Simulation summary

compound & symmetry & system & theory & remark & substitution energy E$_{sub}$ [eV] \\
\hline
rhombohedral dibismuth tritelluride & R-3m & point defect As$_{\mathrm{Te}}$ (3-fold site), substituted fraction x = 1/21 & MS-B86bl & doubtful: it includes the strain energy of another functional's geometry & 1.15 \\
Sc$_5$Ge$_2$Te$_2$ & Cmce & point defect Sn$_{\mathrm{Ge}}$, substituted fraction x = 1/8 & LDA & doubtful: it includes the strain energy of another functional's geometry & 0.62 \\
GaZnTi$_6$ & Pm-3 & point defect Ge$_{\mathrm{Ga}}$, substituted fraction x = 1/4 & r2SCAN+SOC & - & -0.39 \\
WP$_2$ (tungsten diphosphide) & Cmc2$_1$ & point defect Cr$_{\mathrm{W}}$, substituted fraction x = 1/12 & r2SCAN & - & 0.44 \\
HgZn2SSe2 & Imm2 & I substituting for Se (next to 2 Hg and 2 Zn), 1 in 10 & r2SCAN+D3(BJ)-ATM+SOC & doubtful: it includes the strain energy of another functional's geometry & 1.19 \\
layered lithium niobite & - & point defect Ru$_{\mathrm{Li}}$, substituted fraction x = 1/8 & HSE06 & doubtful: it includes the strain energy of another functional's geometry & 6.86 \\
CuAuCa$_2$ & P4/mmm & point defect Zn$_{\mathrm{Cu}}$, substituted fraction x = 1/8 & HSE06 & - & -0.21 \\
Mo$_3$Nb$_2$Hf & P4/mmm & point defect Ta$_{\mathrm{Nb}}$, substituted fraction x = 1/8 & r2SCAN+SOC & doubtful: it includes the strain energy of another functional's geometry & -0.11 \\